TiNb3C4 (Cmmm)
functional: anisotropic Eliashberg theory in PBEsol
superconducting transition temperature from anisotropic Eliashberg theory: 7.4 K

Th2S3-type Ti2O3 (Pnma)
functional: DFT (r2SCAN)
r2SCAN-BTE κ$_{l}$ ∥ a at room temperature: 15.92 W/mK
BTE-calculated b-direction phonon thermal conductivity κ$_{ph}$ at room temperature in r2SCAN: 26.09 W/mK
r2SCAN BTE lattice thermal conductivity along c at room temperature: 14.12 W/mK
thermal-conductivity-weighted median phonon mean free path at room temperature from r2SCAN BTE calculations: 34.4 nm
isotopically pure average lattice thermal conductivity at room temperature (r2SCAN, BTE): 19.31 W/mK
fractional four-phonon contribution to the inverse lifetime of heat-carrying phonons at room temperature from Boltzmann transport theory at the r2SCAN level: 1.8 %
expt.: Ti2O3 (corundum type, R-3c): thermal conductivity = 4.4 W/(m K) (298 K, lattice part)

Sr$_{2}$Rh$_{12}$Si$_{7}$(10-10) surface (P-6, no. 174)
functional: DFT (r2SCAN)
surface energy: 1.76 J m⁻²

KHgP$_{3}$O$_{9}$ (P2$_{1}$2$_{1}$2$_{1}$, no. 19)
functional: r²SCANh
calculated VBM–CBM gap: 4.73 eV

PbSb$_{2}$Te$_{4}$ (R-3m, no. 166)
functional: vdW-DF-cx
cell volume per atom: 32.4 Å3/atom

double perovskite La$_{2}$MgMnO$_{6}$, gap: HSE06, wavelength: 193, thickness: 500
functional: an independent-particle absorption spectrum (r²SCAN+U, shifted to HSE06's gap)
calculated energy of the absorption threshold above the fundamental gap: 0.22 eV
optical constant n at 193 nm: 2.54
birefringence at a wavelength of 193 nm: 0.116

CaHf4Se8 (R-3m)
functional: DFT (r2SCAN)
shear modulus: 29 GPa
modulus of elasticity: 71 GPa

Ba2Co(SeO3)3 (P-1)
functional: r²SCAN+U
remark: without scattering by spins
a-axis lattice thermal conductivity κ$_{lat}$ at room temperature (r2SCAN+U, phonon BTE): 1.04 W/mK
lattice contribution to the thermal conductivity along b at room temperature (Peierls–Boltzmann equation, r2SCAN with a Hubbard U correction): 0.88 W/mK
c-axis lattice thermal conductivity at room temperature from the Boltzmann transport equation with r2SCAN+U: 1.19 W/mK
largest principal value of the r2SCAN+U BTE lattice thermal conductivity tensor at room temperature: 1.26 W/mK
average lattice thermal conductivity of the isotopically pure crystal at room temperature (BTE, r2SCAN+U): 1.06 W/mK

TiNi$_{6}$Si (P4/mmm, no. 123)
functional: DFT (r2SCAN)
bulk modulus K: 227 GPa

NbI$_{2}$Br$_{2}$ (Immm, no. 71), scheme: MBD-FI, parts: chains
functional: HSE06 without dispersion (on r²SCAN+D3's structures)
interchain binding energy (HSE06, no dispersion correction): -2 meV/Å

chalcopyrite silver gallium sulfide (I-42d, no. 122)
functional: ensemble Monte Carlo (on r²SCAN's valleys corrected by HSE06)
average electron velocity over the first 50 nm at 100 kV/cm: 2.59 10⁷ cm/s
electron drift velocity at 100 kV/cm: 1.31 10⁷ cm/s

Fe$_{4}$Zn(11-26) surface (R-3m, no. 166)
functional: DFT (r2SCAN)
work function: 4.14 eV

Ra$_{5}$CrN$_{5}$ (C2/m, no. 12)
functional: r²SCAN+rVV10
formation energy from the elements: -0.81 eV atom⁻¹

CuMn2Te4 (Fd-3m)
functional: DFT (r2SCAN)
formation energy from the elements: -0.38 eV atom⁻¹

Y$_{2}$Ga$_{3}$ (I4/mmm, no. 139)
functional: DFT (r2SCAN)
rms Fermi velocity: 7.13 10⁵ m/s
a-axis plasma frequency: 6.21 eV
b-axis plasma energy ħω_p: 6.21 eV
plasma energy along the c direction: 3.00 eV

melilite-type Y$_{2}$Be$_{2}$GeO$_{7}$
functional: DFT (r2SCAN)
bulk modulus K: 165 GPa

HgCd$_{2}$S$_{3}$ (Cc, no. 9)
functional: PBEsol, with HSE06's band energies
momentum relaxation time τ$_{m}$ for holes: 18 fs
μ$_{p}$ along the axis of maximum hole mobility, from full matrix elements: 46 cm²/(V s)
abs(S) at n$_{h}$ = 10¹⁸ cm⁻³ (same model): 540 μV K⁻¹
hole DOS effective mass from the HSE06 band structure: 1.73 mₑ
weighted electron mobility μ(m*$_{DOS}$/m$_{e}$)^(3/2): 33 cm²/(V s)
hole weighted mobility μ$_{w}$ (mobility × DOS mass^(3/2)): 95 cm²/(V s)

Ti2AlN (P63/mmc), (10-10) surface
functional: DFT (r2SCAN)
work function: 3.95 eV

FeB$_{2}$ (iron diboride) (Pnma, no. 62)
functional: r²SCAN+rVV10
magnetic moment: 0.00 Bohr magnetons per atom

Pb3Zn3WO6(PO4)2 (P321)
functional: r²SCANh
remark: without LO-TO splitting
highest-frequency Γ mode without LO–TO splitting: 1087 cm^-1

Hg2SiF5 (P21/m)
functional: r²SCAN+rVV10
spin polarization of the current (negative for minority spin): 0.00 %
rms Fermi velocity: 11.89 10⁵ m/s
ω$_{p}$,min over all directions: 0.17 eV
ρ × λ: 49.3 10⁻¹⁶ Ω m²
product of bulk resistivity and mean free path along the most favourable axis: 16.5 10⁻¹⁶ Ω m²
a-axis plasma frequency: 0.20 eV

BaY$_{2}$PdO$_{5}$ (P4/mbm, no. 127)
functional: DFT (r2SCAN)
largest eigenvalue of κ$_{lat}$ (r2SCAN, phonon BTE, T = 300 K): 3.81 W/mK

AgMg$_{2}$GaS$_{4}$(110) surface (Pmn2$_{1}$, no. 31)
functional: r²SCAN+rVV10
surface energy: 0.60 J m⁻²

BaSn$_{3}$O$_{4}$ (P-62c, no. 190)
functional: DFT (r2SCAN)
D$_{calc}$: 5.92 g cm⁻³
ΔE vs. competing phases: 29 meV/atom
E$_{coh}$: 4.72 eV atom⁻¹